* ordered CaS$_{0.25}$Se$_{0.75}$ (#65), -1.2% biaxial strain in the (001) plane: DFT-r2SCAN longest center-to-vertex distance in the Ca coordination polyhedron 2.964 Å, out-of-plane strain ε$_⊥$ for the (001) orientation 0.729 %
* Ca4LaB3O10 (Cm), at 10 GPa: DFT-r2SCAN longest center-to-vertex distance in the Ca coordination polyhedron 2.699 Å, relative volume change -7.834 %
* BaCaIr$_2$Ge$_6$ (#38), at 12 GPa: DFT-r2SCAN longest center-to-vertex distance in the Ca coordination polyhedron 3.423 Å, relative volume change -9.595 %
* dicalcium stannate (#55), +1.5% biaxial strain in the (001) plane: DFT-HSE06 longest center-to-vertex distance in the Ca coordination polyhedron 2.827 Å, out-of-plane strain ε$_⊥$ for the (001) orientation -0.769 %